Computed values

PET-OMat-S (machine-learned potential) gives K3AgCrSeO8 (P3m1) (remark: doubtful: the cell and its end members may not have kept one structure) a mixing enthalpy with respect to P-3m1 K3AgCr2O8 and P-3m1 K3AgSe2O8 of -0.748 meV atom⁻¹.